First-principles data

| compound | case | method | remark | quadrupole coupling C_Q of ¹⁷O [MHz] |
|---|---|---|---|---|
| a-InGaZnO4 (cooling rate 270 K/ps) | O atom (bonded to 2 In and 1 Ga; 3.02 Å from the defect) at an O vacancy (charge 0; the missing O was bonded to 2 In and 1 Zn; nearest metals Zn at 1.7 Å, In at 1.8 Å, In at 2.3 Å, Ga at 3.2 Å and Ga at 3.2 Å) | LAK on r2SCAN geometries | such values missed their lab check; a learned potential made the glass | 4.66 |